First-principles data

Task: estimate the HSE06-D3(BJ)//r2SCAN+rVV10 with a ωB97M-V cluster correction result for the reaction Si-H* + Ti(C5Me5)(OMe)3 → Si-Ti(C5Me5)(OMe)2* + MeOH (ligand exchange on a hydrogen-ended surface) on H-saturated Si(100)-2×1 (two H per dimer, one on each Si) (simulation cell of area 1.18 nm²) (remark: not checked against measurements; the saddle may be that of another motion).
Answer: E<sub>act</sub> (adsorbed reactants → TS) 1.30 eV, barrier height measured from the separated reactants 0.43 eV, ΔE‡_rev (adsorbed products → TS) 0.09 eV and overall activation energy (maximum energy increase from any state to any later state, including desorption) 1.31 eV

Task: estimate the HSE06-D3(BJ)//r2SCAN+rVV10 result for the reaction O-BCl(OH)* + H2O → O-B(OH)2* + HCl (co-reactant's ligand exchange; following O-H* + BCl3 → O-BCl2* + HCl and then O-BCl2* + H2O → O-BCl(OH)* + HCl; the grafted B is bonded to one O of the surface) on α-cristobalite SiO<sub>2</sub>(101) with a single-silanol surface concentration of 4.9 × 10¹⁴ cm⁻² (simulation cell of area 1.63 nm²) (remark: r2SCAN+rVV10 missed its lab check on barriers).
Answer: E<sub>act</sub> (adsorbed reactants → TS) 0.54 eV, barrier height measured from the separated reactants -0.20 eV, ΔE‡_rev (adsorbed products → TS) 0.64 eV and overall activation energy (maximum energy increase from any state to any later state, including desorption) 0.54 eV